First-principles data

Calculations on wurtzite AlN with La on 16.7% of the cation sites, with the dopants confined to every second basal plane (stress-free, Al40La8N48 cell) with GGA-PBEsol (remark: the same calculation in r2SCAN+rVV10 missed its lab check) yield a kt² of 4.6 %.

Calculations on Lu-doped wurtzite AlN with Lu on 16.7% of cation sites ((0001) film, εxx = εyy = -1%, single SQS cell (Al₄₀Lu₈N₄₈)) with r²SCAN (remark: the same calculation in r2SCAN+rVV10 missed its lab check) yield a kt² of 7.7 %.